First-principles data

At the r²SCAN ΔSCF on r²SCAN+rVV10 geometries level, a C atom (in a molecule with no bond to the surface; bonded to H and 2 O) of intact adsorbed HCOOH on trimethylsilylated α-cristobalite SiO2(101) (2.4 OSiMe3/nm², 2.4 OH/nm²) (adsorbate coverage of 0.61 per nm²) (remark: not checked against measurements; one of several forms of this termination; at best metastable, as a reacted form is lower; less sure, as electrons probably drifted into a level that the hole pulls down) shows a core-level C 1s binding-energy shift (relative to C bonded to H and 2 O in gaseous HCOOH) of -1.35 eV and a final-state (screening) part of the C 1s shift (relative to C bonded to H and 2 O in gaseous HCOOH) of -1.33 eV.
At the PBEsol ΔSCF on r²SCAN+rVV10 geometries level, a Zr atom (bonded to 3 N and 5 C) of intact adsorbed ZrCp(NMe2)3 on hydroxyl-covered monoclinic HfO2(-111) with OH densities of 2.3 nm⁻² (terminal) and 2.3 nm⁻² (bridging) (adsorbate coverage of 0.76 per nm²) (remark: not checked against measurements; less sure for a transition metal in a compound) shows a core-level Zr 3d5/2 binding-energy shift (relative to Zr bonded to 3 N and 5 C in gaseous ZrCp(NMe2)3) of 0.69 eV.
According to optB88-vdW//rev-vdW-DF2, the elementary step acac* + CH3OH* -> Hacac* + CH3O* on the Co(0001) surface (Hacac: acetylacetone (enol), acac: acetylacetonate) (remark: not checked against measurements) has a reaction energy (each species adsorbed separately) of -0.10 eV.
At the rev-vdW-DF2//r²SCAN+rVV10 level, the reaction [C4H9S]* + Hf(NMe2)4 → NMe2* + [C4H9S]Hf(NMe2)3 (Hf(NMe2)4 = tetrakis(dimethylamido)hafnium) at a full inhibitor layer of butanethiol (bound by BuSH + OH* → C4H9S* + H2O; 5.2 per nm²) on amorphous InGaZnO4 with 6.9 OH per nm² (1.16 nm² cell) (remark: not checked against measurements; one patch of a glass that a learned potential made; the separated products may be too high; the slab has a lower form) shows a reaction energy (from the separated reactants to the separated products) of 1.06 eV.
At the HSE level, a pair made of a substitutional arsenic dopant and carbon in an interstitial position in diamond cubic Si (charge 0, spin 1/2, about Cs symmetry, nucleus: Si with 4 Si at 2.32 to 2.36 Å, 3.32 Å from the atom with the most spin, mean of 2 alike) (remark: sensitive to the k-mesh) shows a net spin on the atom (in its Voronoi cell) of 0.033 electrons, a net s spin on the atom (in its PAW sphere) of 0.004 electrons, a net p spin on the atom (in its PAW sphere) of 0.013 electrons and a net d spin on the atom (in its PAW sphere) of 0.001 electrons.
At the optB88-vdW//rev-vdW-DF2 level, NH3 overlayer on δ-Ni2Si(100) with Ni termination (Miller indices for b < a < c) (surface cell area 1.05 nm²) (remark: not checked against measurements) shows a mean adsorption energy per adsorbate (negative if bound) (1.0 per nm²) of -1.22 eV, a mean adsorption energy per adsorbate (negative if bound) (1.9 per nm²) of -1.13 eV, a mean adsorption energy per adsorbate (negative if bound) (2.9 per nm²) of -1.02 eV, a mean adsorption energy per adsorbate (negative if bound) (3.8 per nm²) of -0.92 eV, a mean adsorption energy per adsorbate (negative if bound) (4.8 per nm²) of -0.80 eV and a mean adsorption energy per adsorbate (negative if bound) (5.7 per nm²) of -0.73 eV.
According to optB88-vdW//rev-vdW-DF2, RuO4(g) + 8/3 NH3(g) → Ru(s) + 4/3 N2(g) + 4 H2O(g) (remark: this method missed its lab check, putting depositions too far uphill) has an electronic reaction energy of -4.03 eV, a reaction free energy with each gas at 1 bar (200 °C) of -5.33 eV, a reaction free energy with each gas at 1 bar (300 °C) of -5.59 eV and a reaction free energy with each gas at 1 bar (400 °C) of -5.84 eV.
At the rev-vdW-DF2//r²SCAN+rVV10 level, the reaction HCl(g) → Cl(surface) + 1/2 H2(g) on initially clean Mo(100) after adsorption of 10.1 Cl atoms per nm² (0.79 nm² surface cell) (remark: r2SCAN+rVV10 missed its lab check; r2SCAN+rVV10's magnetism here may be an artefact) shows a mean reaction energy (from zero up to this coverage) of -1.97 eV.